DFT results

Calculations on ordered Mg₀.₈Zn₀.₂S [No. 119] (on the lattice of Mg4ZnSe5) with DFT (r2SCAN) yield a ⟨dNN⟩ of 2.540 Å and an average S-site bond length (4 nearest neighbors) of 2.548 Å.

Calculations on Zr2Pt2GaSb [I-42d] (+2.4% uniaxial strain along [110], other dimensions held) with DFT (r2SCAN) yield a ⟨dNN⟩ of 2.693 Å, a shortest bond length from Pt to its first coordination sphere of 2.671 Å and a longest Pt bond length in the first coordination shell of 2.825 Å.